Simulation summary

substrate-free single-layer h-BN, one impact of a neutral 50 eV Ar atom, incident at 75° from the normal, on a line that passes 1.75 Å from N at the top and 1.78 Å from B at the top, slab at 0 K, depths below the host's highest atom, negative above it | r2SCAN molecular dynamics (remark: one trajectory, not a mean) | kinetic energy (KE) of the substrate atoms at a simulation time of 26 fs: 0.03 eV | kinetic energy (KE) of the substrate atoms at a simulation time of 30.2 fs: 0.07 eV | kinetic energy (KE) of the substrate atoms at a simulation time of 40.4 fs: 0.72 eV | kinetic energy (KE) of the substrate atoms at a simulation time of 47.3 fs: 1.80 eV | kinetic energy (KE) of the substrate atoms at a simulation time of 69.3 fs: 2.62 eV | kinetic energy (KE) of the substrate atoms at a simulation time of 87 fs: 2.65 eV
rearranged form of amorphous Si3N4 with F and NH, one impact of a neutral 50 eV Ar atom, incident at 75° from the normal, on a line that passes 1.95 Å from F 0.4 Å below the top and 1.99 Å from H 0.7 Å above the top, slab at 0 K, depths below the host's highest atom, negative above it | r2SCAN molecular dynamics (remark: one trajectory, not a mean; a learned potential made the glass) | kinetic energy (KE) of the substrate atoms at a simulation time of 25.9 fs: 0.00 eV | kinetic energy (KE) of the substrate atoms at a simulation time of 30.1 fs: 0.00 eV | kinetic energy (KE) of the substrate atoms at a simulation time of 55.5 fs: 0.38 eV | kinetic energy (KE) of the substrate atoms at a simulation time of 76.8 fs: 2.21 eV | kinetic energy (KE) of the substrate atoms at a simulation time of 100.2 fs: 4.04 eV | kinetic energy (KE) of the substrate atoms at a simulation time of 127.9 fs: 2.36 eV
GaN(0001) with an Cl to top-Ga ratio of 3:4, one impact of a neutral 35 eV Ar atom, perpendicular impact 0.1 Å from the topmost atom (Cl), trajectory 0.13 Å from Cl at +2.1 Å relative to the top and 0.40 Å from Ga at the top, substrate T = 0 K, depth referenced to the highest host atom, negative values above it | r2SCAN molecular dynamics (remark: one trajectory, not a mean) | kinetic energy (KE) of the substrate atoms at a simulation time of 537.4 fs: 10.95 eV
Br-terminated Si(100)-(2×1) (one Br per dimer atom), one impact of a neutral 15 eV Ar atom, 0° incidence, aimed 0.1 Å from the midpoint of the widest opening between the uppermost atoms, line of flight 1.90 Å from a Si atom lying 1.2 Å beneath the top and 0.15 Å from another Si atom lying 2.5 Å beneath the top, T_slab = 0 K, depths below the topmost host atom (negative above) | r2SCAN molecular dynamics (remark: the total energy wasn't well conserved; one trajectory, not a mean) | kinetic energy (KE) of the substrate atoms at a simulation time of 781.5 fs: 4.52 eV